First-principles data

vdW-DF3-opt1 predicts that SrMgO2 (P4/nmm, No. 129) has an atomic volume of 14 A^3/atom. DFT-PBEsol predicts that LiHfRhGe (F-43m, No. 216) has an incompressibility of 153 GPa. DFT-HSE06 predicts that Rh3Al (I4/mmm, No. 139) (at the lattice parameters of Ag3Al) has a calculated electronic band gap of 0.0 eV. DFT-r2SCAN predicts that Cs3Au2Br (Immm) (at 4 GPa) has a longest Br–X distance (X = first-shell neighbor) of 3.423 Å and a (V − V_0)/V_0 of -24.08 %. DFT (LDA) gives Mg3Sr3As4P2 (P-62m) (remark: doubtful) a density of states within about 0.4 eV of the Fermi energy of 0.264 states/eV per atom. DFT-PBEsol gives Co2Si (Fm-3m, No. 225) a lattice parameter a of 5.209 Å, a D_calc of 6.857 g/cm^3, a nearest-neighbor distance averaged over all atoms of 2.256 Å and an average distance between Si and its 8 nearest neighbours of 2.256 Å. Experiment gives Co2Si (α (orthorhombic), Pnma) a density of 7.42 g/cm³. GW (G0W0 from r2SCAN) predicts that delta-LiAlO2 has a calculated electronic band gap of 9.4 eV. DFT-PBEsol predicts that Mg4Al (I4/m) has a D_calc of 1.957 g/cm^3, a nearest-neighbor distance averaged over all atoms of 3.067 Å, a lattice parameter a of 6.930 Å, a lattice parameter c of 4.388 Å and a mean distance between the magnesium site and the 12 closest atoms of 3.103 Å. r2SCAN+D4 gives K2AsOF5 (I4mm, No. 107) (remark: doubtful) a hole eff. mass (directional harmonic avg.) of 3.638 m_e. MACE-MPA-0 (machine-learned potential) predicts that LuSbO3 (R3m, No. 160) has a θ_D from the mean sound velocity of 290.9 K. DFT-PBEsol predicts that Mn2InB2 (Cmmm, No. 65) has an atomic volume of 10 A^3/atom. DFT-HSE06 predicts that BaPt4In (F-43m, No. 216) has a frequency of the lowest Γ-point optical mode (negative values denote imaginary frequencies) of 57.62 cm⁻¹. DFT-PBEsol gives In3BP2As2 (Amm2, No. 38) a frequency of the lowest Γ-point optical mode (negative values denote imaginary frequencies) of 20.19 cm⁻¹. DFT-PBEsol predicts that Ga7NP6 (I-4m2, No. 119) has a formation energy per atom of -0.3 eV/atom. DFT (LDA) predicts that PdMn7 (Fm-3m) has a density of states within about 0.2 eV of the Fermi energy of 1.587 states/eV per atom and a largest local spin magnetic moment μ_spin of 0.000 Bohr magnetons. r2SCAN+D3(BJ) gives BaBi2O4 (R-3m, No. 166) a calculated lowest direct band-gap energy E_dir of 2.862 eV. DFT-PBEsol gives Pb4SSeTe2 (P3m1) (on the lattice of Hg4SSeTe2) a frequency of the lowest Γ-point optical mode (negative values denote imaginary frequencies) of -39.07 cm⁻¹. DFT-r2SCAN gives Na2Li2SSe (P4mm) an electron band mass of 0.31 m_e. DFT-PBEsol predicts that Zn6TaV3O16 (Cm) has an ε(0) of 14. PET-OMAD-S (machine-learned potential) gives ZnTiN2 (I-42d, No. 122) (shear strain of +3.38% between the [001] and [100] directions) a ΔE vs. the undeformed cell of 2.968 meV/atom and a stress in shear of 2.452 GPa. MACE-MPA-0 (machine-learned potential) predicts that Li3PTeSe3 (Cm, No. 8) has an atomic volume of 25 A^3/atom. HSE12 gives Pt5Au (P4/mmm, No. 123) (+2.4% equibiaxial strain in (001), other strain components zero) a density of states within about 0.2 eV of the Fermi energy of 0.851 states/eV per atom, a ΔE vs. the undeformed cell of 25.99 meV/atom and a mean in-plane normal stress in the tension-positive convention of 10.08 GPa. HSE12s gives O3-LiMoO2 a calculated electronic band gap of 0.0 eV. DFT-HSE06 predicts that CsNaOsO4 (I-4, No. 82) (at the lattice parameters of RbNaOsO4) has a calculated lowest direct band-gap energy E_dir of 2.639 eV. optB86b-vdW predicts that Cs2CdS2 (Ibam, No. 72) ((010) biaxial strain, ε = +1.6%) has a calculated lowest direct band-gap energy E_dir of 2.148 eV. DFT (LDA) gives WCo (Pmma) a frequency of the lowest Γ-point optical mode (negative values denote imaginary frequencies) of 68.02 cm⁻¹. r2SCAN+D4 predicts that MgHgZnSSe2 (Cc, No. 9) has an electron band mass of 0.15 m_e. PET-OMat-S (machine-learned potential) gives Co2Zn2Ge (P-3m1, No. 164) a frequency of the lowest Γ-point optical mode (negative values denote imaginary frequencies) of 107.7 cm⁻¹. DFT-PBEsol gives AuSnSb (F-43m, No. 216) an incompressibility of 79 GPa. DFT-r2SCAN gives Cd2HgSeTe2 (Cm, No. 8) (shear strain of +3.38% between the [001] and [010] directions) (remark: without LO-TO splitting) a maximum zone-center phonon frequency (no LO-TO splitting) of 173 cm⁻¹. PET-OMat-S (machine-learned potential) gives WNi6Sn (P4/mmm, No. 123) an incompressibility of 189 GPa. vdW-DF-cx+U predicts that LiFeTi2O6 (R3) (remark: not the ground state; doubtful) has an electron band mass of 3.44 m_e.